First-principles data

Formula & Space group & System & Theory & Result \\
\hline
Y3Fe2Ge7 & P2/m & neutral Ge vacancy (site 2 of 4), 24-atom cell & HSE & DOS within ~0.4 eV of E$_F$ 0.364 states/eV per atom; spin polarisation near the Fermi level -11.63 %; net spin magnetic moment per cell 9.724 Bohr magnetons; maximum site-projected spin moment 2.665 Bohr magnetons \\
trigonal CaMg$_8$Y$_3$ & P3m1, No. 156 & neutral vacant Y site (Va$_{\mathrm{Y}}$) (next to 12 Mg and 4 Y), 36-atom cell & DFT-LDA & DOS within ~0.4 eV of E$_F$ 0.978 states/eV per atom \\